DFT results

At the EV93 level, ZnCdGeSe4 (I-4) (remark: doubtful) shows a hole conductivity effective mass (directional harmonic mean) of 1.164 m_0.
According to SCAN, PtPdNi$_2$Si$_2$ (P4mm) has an average volume per atom of 12.3 Å^3/atom.